DFT results

HfSn3S3Se5 in P3m1, +0.5% uniaxial strain along [11-20] by HSE06+D3(BJ) -> calculated band gap 1.06 eV
TiAl2 in P6222, on the lattice of TiSi2 by DFT (LDA) -> calculated band gap 0.00 eV
trigonal Ba3OTe2 in P-3m1 by WC -> calculated band gap 1.21 eV
trigonal Ti2HfS3Se3 in P3m1 by rev-vdW-DF2 -> calculated band gap 0.00 eV
rhombohedral potassium hexafluoroarsenate in R-3 by hybrid DFT (HSE06) -> calculated band gap 8.15 eV
hexagonal AlScLa2O6 in P-6m2 by hybrid DFT (HSE06) -> calculated band gap 2.88 eV
orthorhombic MoTi2 in Fmmm, in the unit cell of V2Mo by HISS -> calculated band gap 0.00 eV
tetragonal GaInCuNaTe4 in I-4 by hybrid DFT (HSE06) -> calculated band gap 1.34 eV
rhombohedral VMgI4 in R-3m by DFT (LDA) -> calculated band gap 0.84 eV
AuCu2AsTe4 in I-42m by hybrid DFT (HSE06) -> calculated band gap 0.00 eV
tetragonal CrRb2F5 in P4/mmm, +3% biaxial strain parallel to (001) by DFT (LDA) -> calculated band gap 1.43 eV
tetragonal GaRu2Sc3 in P4/mmm by r²SCAN+D3(BJ) -> calculated band gap 0.00 eV
monoclinic ZrTeS4 in P2/m by rVV10 -> calculated band gap 1.03 eV
ScTi in P-3m1, 4 + 4 superlattice by DFT (LDA) -> calculated band gap 0.00 eV
monoclinic CuLi5O4 in C2/m by sX-LDA -> calculated band gap 2.85 eV
tetragonal AlCo2Hf in I4/mmm by DFT-PBEsol -> calculated band gap 0.00 eV
cubic potassium borohydride in F-43m by DSH -> calculated band gap 9.96 eV
tetragonal CuNiCaSi2 in I-4m2 by hybrid DFT (HSE06) -> calculated band gap 0.00 eV
orthorhombic antimony selenobromide in Cmc21 by HSE06+D3(BJ) -> calculated band gap 1.38 eV; vs observed: SbSeBr (Pnma): band gap 1.92 eV (single crystal, photoconductivity spectrum)
monoclinic Al2In4NSbAs4 in Pm, +1.5% [100] uniaxial strain, lateral dimensions fixed by PBE0-1/3 -> calculated band gap 0.79 eV
trigonal GaB2NP2 in P3m1 by PBEsol+D4+SOC -> calculated band gap 1.01 eV
orthorhombic IrMoSi in Imma, in the unit cell of MoIrAl by DFT-PBEsol -> calculated band gap 0.00 eV
orthorhombic rubidium selenide in Fdd2, in the unit cell of Cs2Se by RS-DDH -> calculated band gap 3.24 eV
GeBiTe2Se in C2 by DD-r²SCANH -> calculated band gap 0.83 eV